Computed values

DFT (r2SCAN) gives a neutral Sr vacancy in Sr2MnTe2F2 [P-4m2, #115] (supercell size: 28 atoms) a mean outward NN displacement Δr around the defect of 0.282 Å and a displacement d_max of the most displaced host atom of 0.284 Å.
DFT (PBEsol) predicts that a neutral Ga vacancy (site 2 of 3) in Ir6CoGa5 [Immm] (24-atom cell) has a mean outward NN displacement Δr around the defect of 0.047 Å and a displacement d_max of the most displaced host atom of 0.112 Å.